First-principles data

ScBS$_{3}$ (R$\bar{3}$c) was studied in DFT (PBEsol), where its long-wavelength refractive index (mean over directions) equals 2.809.

Within DFT (PBEsol), YNbO$_{4}$ (I4$_{1}$/amd) is found to have a long-wavelength refractive index (mean over directions) of 2.022 and a birefringence (extraordinary less ordinary index) of 0.162.

Within DFT (PBEsol), La$_{4}$Lu$_{2}$O$_{9}$ (P3m1) is found to have a long-wavelength refractive index (mean over directions) of 2.198 and a birefringence (extraordinary less ordinary index) of -0.027.

Within DFT (PBEsol), HfSn$_{2}$GeO$_{8}$ (P2/m) is found to have a long-wavelength refractive index (mean over directions) of 2.146.